DFT results

* AsSbTe3 (C2/m): HSE06 calculated Eg^dir 0.64 eV
* charge-disproportionated CaFeO3: HSE06 calculated Eg^dir 1.48 eV, volumetric mass density 4.51 g/cm^3, energy above the convex hull of competing phases 73 meV per atom
* F4IK (I4/mcm): HSE06 calculated Eg^dir 4.51 eV
* O8Pt3Sr2 (R-3m), no spin: r²SCAN calculated Eg^dir 1.14 eV
* AlSbTeZn (Pmm2): HSE06 calculated Eg^dir 1.54 eV, calculated band gap with SOC 1.18 eV
* Pb3S4Sr (R-3m): HSE06 calculated Eg^dir 1.43 eV, calculated band gap with SOC 0.96 eV
* NaSi (C2/c): HSE06 calculated Eg^dir 1.74 eV
* Cu2FeI4 (I-42m): HSE06 calculated Eg^dir 2.60 eV, volumetric mass density 4.97 g/cm^3, energy above the convex hull of competing phases 7 meV per atom
* Cr8O21 (P-1): HSE06 calculated Eg^dir 2.59 eV
* cubic perovskite F3KMg: r²SCAN calculated Eg^dir 8.61 eV
* AgF4Na2 (P21/c): HSE06 calculated Eg^dir 3.67 eV
* HgMg4S5 (I4/m): HSE06 calculated Eg^dir 2.11 eV, calculated band gap with SOC 1.44 eV
* BeSiAsP (I212121): HSE06 calculated Eg^dir 1.72 eV, calculated band gap with SOC 1.46 eV
* BaO3Sn (R-3): HSE06 calculated Eg^dir 4.82 eV; vs experiment: BaO3Sn (Pm-3m): smallest direct gap = 3.5 eV (single crystal, onset of direct absorption, approximate, ellipsometry)
* Mn2In2O7 (Fd-3m): HSE06 calculated Eg^dir 3.13 eV
* GaSe2 (P21/c): r2SCAN+rVV10 calculated Eg^dir 1.04 eV
* AlO6TaTi (Pc): r²SCAN calculated Eg^dir 2.49 eV
* GeHfO4 (I41/amd): HSE06 calculated Eg^dir 6.19 eV
* Ba4Br2Si3 (P21/c): HSE06 calculated Eg^dir 0.74 eV, calculated band gap with SOC 0.69 eV
* C13H9N5Cl2 (P-1): HSE06 calculated Eg^dir 4.24 eV
* GeS6Si2 (C2/c): HSE06 calculated Eg^dir 2.77 eV, calculated band gap with SOC 2.77 eV
* Ga2GeS (I-42d): HSE06 calculated Eg^dir 1.57 eV
* BaO3Sr2 (Immm): HSE06 calculated Eg^dir 3.95 eV
* AlCdSbTe (R3m): HSE06 calculated Eg^dir 1.78 eV